Simulation summary

Task: estimate the ωB97M-V/SMD//B3LYP-D4 with no outer waters result for the monoanion [SbF$_{3}$(OH)$_{3}$]⁻ in water solution (S = 0 state in an octahedral environment).
Answer: smallest Wiberg bond order among the Sb–F bonds 0.46, highest Wiberg bond index (WBI) between Sb and F 0.47 and Sb–OH Wiberg bond index 0.62